Simulation summary

gaseous Nb(O)HEt2 (name: diethylhydridooxoniobium) was studied in ωB97M-V//ωB97X-D3(BJ), where its Nb 4d share of the extra electron's orbital in the rearranged anion equals 85 %, its H 1s share of the extra electron's orbital in the rearranged anion equals 5 % and its root-mean-square radius of the extra electron's orbital in the rearranged anion equals 1.5 Å.